Crystal  Space group  System  Functional  Remark  Result
free-standing wz-ZnO(112̄0) (bulk space group P6_3mc, thickness of 5 cation layers)  -  bare surfaces  r²SCAN+rVV10  not checked against measurements  effective coordination number in cation layer 1 from the surface, averaged over both faces 3.0; effective coordination number in cation layer 2 from the surface, averaged over both faces 4.0; effective coordination number in cation layer 3 from the surface, averaged over both faces 4.0
monoclinic HfO₂  P2₁/c, #14  Ru on the Hf site (RuHf), total magnetic moment 2 μB for q = 0 and 1 μB for q = -1  DD-r²SCAN  -  (0/-) charge transition level above the VBM 3.17 eV; (0/-) charge transition level below the CBM 3.41 eV
reaction 3/2 Al(CH3CH(CH2)CH3)3(g) + CoCp2(g) → CoAl(s) + 1/2 AlCp(g) + 3/2 CpH(g) + 3/2 CH3CH(CH3)CH3(g) + 3 CH3C(CH2)CH3(g)  -  -  ωB97M-V with measured sublimation enthalpies and rev-vdW-DF2's formation energy of the solid  this method missed its lab check  enthalpy change of the reaction at 298 K -0.49 eV
otherwise H-terminated Si(001)-2×1  -  band of the antisymmetric Si-H stretch of SiH3 bonded to Ge (2 modes per cell) at the reacting site after the step SiH3CH3(g) → SiH3* + CH3* (at the two atoms of one dimer (bare Ge and bare Ge)), cell area 2.4 nm²  GGA-PBEsol  the product may have lower forms  ω_harm (intensity-weighted mean) 2148 1/cm
a-SiO₂ slab with 4.1 surface OH per nm²  -  reaction O-H* + SiH4 → O-SiH3* + H2, 1.45 nm² supercell  r²SCAN+rVV10  not checked against measurements; one patch of a glass that a learned potential made; the slab has a lower form  ΔE, separated reactants → adsorbed products -0.87 eV; reaction energy to the fully separated products, referenced to the separated reactants -0.84 eV; by-product desorption energy 0.03 eV
elementary step AlH(CH₃)₂I* + TaI₄* → Ta(CH₃)I₄* + AlH(CH₃)I* on Al-terminated Al₃Ta(110)  -  -  harmonic transition-state theory on RPBE//rev-vdW-DF2  a lower path, on which other bonds change too, may exist; no saddle, as the path falls straight to the products  base-10 logarithm of the per-site forward rate constant in s⁻¹ at 200 °C and unit coverages -12.0; base-10 logarithm of the per-site forward rate constant in s⁻¹ at 300 °C and unit coverages -8.0; base-10 logarithm of the per-site forward rate constant in s⁻¹ at 400 °C and unit coverages -5.2; log10 of the reverse rate constant in s⁻¹ at 300 °C, per site at unit coverages -0.1
the reaction 3 IrF6(g) + 19/6 Si3H8(g) → Ir3Si5(s) + 9/2 SiF4(g) + 38/3 H2(g)  -  -  optB88-vdW//rev-vdW-DF2  this method missed its lab check, putting depositions too far uphill  ΔE_el for the reaction -46.68 eV; reaction free energy at 200 °C with each gas at 1 bar -52.06 eV; reaction free energy at 300 °C with each gas at 1 bar -53.07 eV; reaction free energy at 400 °C with each gas at 1 bar -54.11 eV
Ru at the Σ11 (113)[11̄0] symmetric tilt grain boundary of fcc Cu  -  A = 0.85 nm² per solute  GGA-PBEsol  only its sign in r2SCAN was checked against measurements  change in ideal work of separation per segregant atom, Rice-Wang thermodynamic model, segregant at its most favourable site on either fracture surface (negative if embrittling) 0.03 eV
gaseous [AlMe2(SH)]2  -  -  PBE0-D3(BJ)  -  Al-C bond distance, center to ligand 1.951 Å; Al-S bond distance, center to ligand 2.384 Å; intrinsic atomic orbital charge on the central Al 0.93 e; QTAIM charge on the central Al 2.31 e; d(M···M), M = central atom 3.177 Å
clean C54-TiSi₂(001) surface  -  reaction HfCl4 → HfCl3* + Cl*, 1.57 nm² slab cell, gas phase at 10 Pa  transition-state theory on optB88-vdW//r²SCAN+rVV10  r2SCAN+rVV10 missed its lab check on sticking probabilities; an unconfirmed saddle; other bonds change too; the saddle may be that of another motion; the slab has a lower form; with estimated vibrations  activation energy of the reaction from the adsorbed state, from the local Arrhenius slope at 250 °C 0.13 eV; log10 of the surface reaction rate constant relative to the adsorbed state, k in s⁻¹, T = 250 °C 12.3; log10 of the gross forward rate per site in s⁻¹ at 250 °C, not corrected for the reverse reaction 4.1
SiIN(C(CH₃)(NCH₃))(CH₃) surface species on (100)-oriented, Ni-terminated delta-Ni₂Si (axes chosen so that b < a < c)  -  -  RPBE//rev-vdW-DF2  the same calculation in rev-vdW-DF2 missed its lab check; an adsorbate has partly split  formation energy referenced to gas-phase CH₄, NH₃, SiH₄, HI and H₂ 3.38 eV
C_i at the Σ5(310)[001] STGB in L1_2 Al₃Sc  -  with 0.95 solute atoms per square nanometre  r²SCAN + Landauer transport  this method missed its lab check on pure metals' clean boundaries; may not be converged  RA_doped − RA_clean 0.18 fΩ m²; areal resistance 1.98 fΩ m²; mean electron reflection probability 53.3 %; areal Landauer conductance 0.2700 ×10¹⁵ S/m²
reaction MoCl₅(SH)(g) + e⁻ → MoCl₅⁺(g) + SH(g) + 2e⁻  -  -  PBE0-D3(BJ)//ωB97X-D3(BJ)  not checked against measurements  reaction threshold energy from thermochemistry at 0 K 9.92 eV
amorphous Si₃N₄ film surface with NH₂ and NH site densities of 4.3 and 4.3 nm⁻², respectively  -  reaction N-H* + HfCp(OMe)3 → N-Hf(C5H5)(OMe)2* + MeOH (HfCp(OMe)3 = (cyclopentadienyl)trimethoxohafnium) at a full inhibitor layer of acetylacetone (enol) (bound by Hacac + NH2* → C5H7O2* + NH3; 3.4 per nm²), 1.16 nm² slab cell, gas phase at 10 Pa  transition-state theory on rev-vdW-DF2//r²SCAN+rVV10  not checked against measurements; from a constrained structure, not a true saddle; its edge-sharing tetrahedra may be unusually reactive; one patch of a glass that a learned potential made; the final products' energy is unknown; the slab has a lower form; with estimated vibrations  log10 of the net rate per site in s⁻¹ at 150 °C, for this reaction in the absence of competing ones -52.5; log10 of the net rate per site in s⁻¹ at 250 °C, for this reaction in the absence of competing ones -43.6; log10 of the net rate per site in s⁻¹ at 350 °C, for this reaction in the absence of competing ones -37.4
a vacancy of Se beside a vacancy of Se across the layer in free-standing monolayer 1T-ZrSe2  -  -  r²SCAN+rVV10 with spin–orbit coupling  a shallow level, mostly set by the cell's size; depends on the cell's size; an unsure charge correction; such values missed their lab check  (2+/+) charge transition level above the VBM 0.28 eV; (2+/+) charge transition level below the CBM 0.41 eV; Fermi-level position of the +2/+1 charge-state transition, with the vacuum level as zero -5.56 eV
clean C54 TiSi₂(001) versus amorphous SiO₂ with 4.1 OH groups per nm²  -  initial uptake of dicarbonyl(cyclopentadienyl)(ethyl)ruthenium with no inhibitor, precursor supplied at 10 Pa  transition-state theory on r²SCAN+rVV10 (no better than guessing on published processes)  this method missed its lab check on sticking probabilities; first steps on ideal surfaces, not a film's selectivity; one patch of a glass that a learned potential made; the slab has a lower form; this approach missed its lab check on selectivity; uptake on SiO2 is rough; uptake on TiSi2(001) may be too high  log10(rate on TiSi₂(001) / rate on SiO₂) at 150 °C 6.3; log10(rate on TiSi₂(001) / rate on SiO₂) at 250 °C 6.1; log10(rate on TiSi₂(001) / rate on SiO₂) at 350 °C 5.9